| formula | space group | system | method | result |
|---|---|---|---|---|
| Fe$_2$H$_3$P$_3$O$_9$ | P6$_3$/m, hexagonal | at 600 kelvin | r²SCAN+U | median lifetime (heat carriers along the worst direction) 10 ps |
| Na$_2$Ni(SeO$_4$)$_2$·2H$_2$O | P-1, triclinic | at 300 kelvin | r²SCAN+U | median lifetime (heat carriers) 4.2 ps |
| Cs$_3$B$_{12}$H$_{12}$I | R-3m, rhombohedral | at 300 kelvin | r2SCAN meta-GGA | median lifetime (heat carriers) 2.2 ps |
| NaFe(SO4)2 | C2/m | at 300 K | r²SCAN+U | median lifetime (heat carriers along the best direction) 1.5 ps |
| Mo$_2$Si$_4$O$_{23}$P$_4$ | P-1, triclinic | at 300 kelvin | r²SCAN+U | median lifetime (heat carriers along the best direction) 0.97 ps |
| RbAuSe$_2$O$_8$ | C2/m, monoclinic | at 300 kelvin | r2SCAN meta-GGA | median lifetime (heat carriers along the best direction) 1.9 ps |
| Cu3GeO2(PO4)2 | P21/m | at 300 K | r2SCAN meta-GGA | median lifetime (heat carriers) 6.6 ps |
| VCsO$_3$ | Pbcm, orthorhombic | at 300 kelvin | r2SCAN meta-GGA | median lifetime (heat carriers along the best direction) 0.89 ps |
| Ca$_{11}$C$_2$N$_{10}$ | P4$_2$/mnm, tetragonal | at 300 kelvin | r2SCAN meta-GGA | median lifetime (heat carriers) 1.4 ps |
| tetragonal YC$_2$ | I4/mmm, tetragonal | at 600 kelvin | r2SCAN meta-GGA | median lifetime (heat carriers along the best direction) 6.4 ps |
| Ca$_4$CN$_4$ | Pnma, orthorhombic | at 300 kelvin | r2SCAN meta-GGA | median lifetime (heat carriers along the worst direction) 6.2 ps |
| LiOH·H$_2$O | C2/m, monoclinic | at 300 kelvin | r²SCAN+rVV10 | median lifetime (heat carriers) 3.1 ps |